DFT results

| compound | space group | case | functional | remark | result | experimental value |
|---|---|---|---|---|---|---|
| InAlAsBi | Pmm2 | neutral Bi-on-Al antisite, 32-atom cell, from the pure elements | PET-OMAD-S (machine-learned potential) | - | defect formation enthalpy ΔH_f 1.10 eV | - |
| SnPt2S2Se4 | C2, monoclinic | free-standing 2D crystal, 1 ML | rev-vdW-DF2 | - | formation enthalpy -0.35 eV/atom | - |
| Pb2SnSe3 | P-3m1 | (11-20) surface, 8.6 Å film | vdW-DF-cx | doubtful: it includes the strain energy of another functional's geometry | γ_surf 0.49 J m⁻² | - |
| NbRu2Ti(1 1 0) slab | Fm-3m, cubic | 8.7 Å thick film | r2SCAN | doubtful | density of electronic states g(E) within roughly 0.2 eV on either side of the Fermi level 0.665 states/eV per atom | - |
| Sb2AsNF | C2/m, monoclinic | - | PET-MAD-S 1.6 (machine-learned potential) | - | formation enthalpy -0.35 eV/atom | - |
| VFe2Al | Fm-3m, cubic | Zn substituting for Fe (Zn(Fe)), 1 in every 16 substituted | PBEsol | - | substitution energy 1.40 eV | - |
| TiPtSi(1 1 0) slab | F-43m, cubic | 10.4 Å thick film | optB88-vdW | doubtful: it includes the strain energy of another functional's geometry | γ_surf 2.33 J m⁻² | - |
| RbSn4P3O12 | F-43c, cubic | - | PBEsol | - | volume per atom 16.2 Å³ per atom | - |
| Pt2GeSi | - | slab model of the (001) surface, approximately 7 Å thick, indexed in the unit cell of the ordered structure | optB88-vdW | - | density of electronic states g(E) within roughly 0.2 eV on either side of the Fermi level 0.363 states/eV per atom | - |
| tetragonal germanium dioxide(1 0 0) slab | - | 6.6 Å thick film | PBEsol | - | ⟨d_NN⟩ 1.857 Å; z_max − z_min of the slab's atomic positions 6.384 Å; shortest nearest-neighbor distance 1.833 Å | - |
| Hg3ZnSe2TeS | Pm, monoclinic | - | PET-MAD-S 1.6 (machine-learned potential) | - | G_H 15.31 GPa; E_Hill 41.49 GPa; largest normal-mode wavenumber at the simulation cell's Brillouin-zone center 247.1 1/cm; energy relative to the composition-weighted average of Hg3ZnSe2Te2 and Hg3ZnSe2S2 in their Pm forms 18.73 meV atom⁻¹; Poisson's ratio from the Hill-averaged bulk and shear moduli 0.355; polycrystalline longitudinal sound velocity 3.072 km/s | - |
| SrCa2F6(1 0 0) slab | I4/mmm, tetragonal | 5.9 Å thick film | PBEsol | - | ⟨d_NN⟩ 2.335 Å; z_max − z_min of the slab's atomic positions 3.964 Å; shortest nearest-neighbor distance 2.250 Å | - |
| corundum-type indium oxide | R-3c, rhombohedral | Sn substituting for In (Sn(In)), 1 in every 16 substituted | LDA | - | a 5.485 Å; c 14.41 Å; mean distance between the dopant and its 6 nearest neighbours 2.103 Å; per-atom volume change ΔV/V_0 0.605 % | - |
| TaNbCN | P3m1 | F substituting for N, under -2.4% of biaxial strain in the (0001) plane (on the ordered crystal's own axes), 25% F | PBE | - | a 3.189 Å; c 6.171 Å; mean distance between the dopant and its 4 nearest neighbours 2.440 Å; per-atom volume change ΔV/V_0 2.217 % | - |
| Bi2S3 (bismuth sulfide) | R-3m, rhombohedral | Sb substituting for S (Sb(S)) (3-fold site), 4.76% Sb doping | r2SCANh | - | calculated widest DOS gap near the Fermi level E_F 0.662 eV; calculated E_gap (HOMO-LUMO) 0.000 eV | undoped Bi2S3 (Pnma): band gap 1.3 eV (298 K) |
| AsSbSTe2 | R3m | sheet, 2 layers | PBE+D3(BJ) | - | ⟨d_NN⟩ 2.828 Å; vertical height h between the lowest and highest atoms 16.13 Å; mean interlayer spacing ⟨d⟩ 9.526 Å | - |
| CdSnIBr3 | Cm, monoclinic | - | rev-vdW-DF2 | - | formation enthalpy -0.99 eV/atom | - |
| Sn3Ge3Si2 | Fmm2, orthorhombic | - | GFN1-xTB (tight binding) | - | bulk modulus K 69 GPa | - |
| Ag9Au5 | P3m1, trigonal | Hg substituting for Au (Hg(Au)) (site 4 of 5), 20% Hg doping | WC | doubtful | density of electronic states g(E) within roughly 0.4 eV on either side of the Fermi level 0.283 states/eV per atom | - |
| MgZnO2(0 0 1) slab | I41/amd, tetragonal | 6.4 Å thick film | PBEsol | - | ionisation energy 4.52 eV | - |
| Mg3In2SiO8 | P1, triclinic | neutral missing O atom (v(O)) (site 6 of 8), 28-atom simulation cell, with respect to the elemental phases | SCAN | doubtful: it includes the strain energy of another functional's geometry | defect formation enthalpy ΔH_f 5.18 eV | - |
| Na3Li3CdBr8 | C2/m, monoclinic | - | PBEsol | - | CBM effective mass 0.37 m0 | - |
| AlN | Fm-3m | (001) surface, 6.1 Å film | revPBE | doubtful: it includes the strain energy of another functional's geometry | γ_surf 1.09 J m⁻² | - |
| Mg2ZnO3(0 0 1) slab | Immm, orthorhombic | 13.6 Å thick film | PW91 | - | ionisation energy 4.10 eV | - |